We ran B2GP-PLYP-D3(BJ)//ωB97X-D3(BJ) on the [M − Cl]⁻ channel of gas-phase DEA to M = ScCl<sub>3</sub>(py), yielding ScCl<sub>2</sub>(py)⁻ (py: pyridine) (remark: not checked against measurements; a ground state's spin is unsure) and found that its 0 K thermochemical threshold energy is 4.22 eV.

We ran CCSD(T)//ωB97X-D3(BJ) on the gas-phase dissociative ionization e⁻ + In(SiMe3)Cl2 → InCl2 + SiMe3⁺ + 2 e⁻ (remark: not checked against measurements) and found that its 0 K thermochemical threshold energy is 9.13 eV.

We ran PBE0-D3(BJ)//ωB97X-D3(BJ) on the gas-phase dissociative electron attachment e⁻ + ZrH(vinyl)3 → Zr(vinyl)3 + H⁻ (remark: not checked against measurements) and found that its 0 K thermochemical threshold energy is 2.30 eV.

We ran CCSD(T)//ωB97X-D3(BJ) on the electron-induced gas-phase heterolytic cleavage of InCl<sub>2</sub>(NC<sub>4</sub>H<sub>8</sub>) to InCl<sub>2</sub>⁻ and NC<sub>4</sub>H<sub>8</sub>⁺ with rearrangement of the cation (ligand: pyrrolidino) (remark: not checked against measurements) and found that its 0 K thermochemical threshold energy is 4.32 eV.

When the gas-phase dissociative electron attachment e⁻ + AsH2(NiPr2) → AsH2⁻ + NiPr2 is calculated with PBE0-D3(BJ)//ωB97X-D3(BJ) (remark: not checked against measurements), the 0 K thermochemical threshold energy is 0.92 eV.

We ran r²SCAN-D4//ωB97X-D3(BJ) on the gas-phase dissociative ionization e⁻ + Fe(OAc)3 → Fe(OAc)2⁺ + OAc + 2 e⁻ (remark: not checked against measurements) and found that its 0 K thermochemical threshold energy is 10.65 eV.

We ran PBE0-D3(BJ)//ωB97X-D3(BJ) on the gas-phase dissociative electron attachment e⁻ + ScCl2(NEt2) → ScCl(NEt2)⁻ (rearranged) + Cl (remark: not checked against measurements) and found that its 0 K thermochemical threshold energy is 4.48 eV.

We ran CCSD(T)//ωB97X-D3(BJ) on the gas-phase dissociative ionization e⁻ + PdCpH → PdCp + H⁺ + 2 e⁻ (remark: not checked against measurements; a structure keeps a stray imaginary mode) and found that its 0 K thermochemical threshold energy is 16.18 eV.